DFT results

hybrid DFT (HSE06) run on V3CN2 [Ima2] (remark: doubtful: it includes the strain energy of another functional's geometry) finished: E_f = -0.81 eV per atom